1. Si(001)-2×1 with adsorbed H on all spectator sites, band of the twist of SiH2 bonded to two Si (mixed with the rock of SiH3 bonded to Si; wag of SiH2 bonded to two Si; one mode per cell) at the reacting site after the step Si2H6(g) → Si2H5* + H* (at the two atoms of one dimer (bare Si and bare Si)), slab model with a cell area of 2.4 nm²: PBEsol (remark: the product may have lower forms) ω_harm 633 cm⁻¹
2. α-quartz silicon dioxide (No. 154), complex of silicon-site tin and silicon-site carbon (SnSi–CSi), charge 0, C1 symmetry, local vibrational mode: the highest of 5, in a phonon gap: HSE06 at r2SCAN's lattice (remark: its lab check passed, but had no case like this; the structure may be metastable in r2SCAN) harmonic vibrational wavenumber 1054 cm⁻¹